Computed values

[DFT-PBEsol] CoAg(101̄0) (R3̄m), 6.2 Å slab: surface formation energy = 1.27 J/m^2